Calculated properties

When ordered Hg$_{0.2}$Mg$_{0.8}$S [No. 82] (+4.5% uniaxial strain along [110], other dimensions held) is calculated with r²SCAN, the computed E$_{gap}$ is 2.62 eV.

When V$_{7}$Ta [No. 139] (at 12 GPa) is calculated with PET-MAD-S 1.6 (machine-learned potential), the volume per atom is 13.1 Å3/atom.

When LiHf2Cl6 [P-31m] (at 0.5 GPa) is calculated with OFR2, the volume per atom is 20.5 Å3/atom.

When Ir$_{2}$PdCu$_{3}$Fe$_{6}$ [No. 123] is calculated with PBEsol+DMFT, the largest persistent d-electron local moment in the paramagnet is 2.530 Bohr magnetons and the largest unscreened (instantaneous) d-shell local moment is 2.758 Bohr magnetons.

We ran GFN1-xTB (tight binding) on PtIr$_{8}$ [No. 139] and found that its B$_{0}$ is 192 GPa.

We ran MS2 on TiMo3Ge8 [Pm] and found that its electronic density of states near the Fermi level (within about 0.4 eV) is 0.404 states/eV per atom.

When CuLa$_{2}$N$_{3}$ [No. 71] is calculated with PBEsol, the lowest ω$_{opt}$(Γ) (< 0 if imaginary) is 114.6 cm-1.

We ran HSE06 on SnCdCl$_{6}$ [No. 148] and found that its computed E$_{gap}$ is 3.28 eV.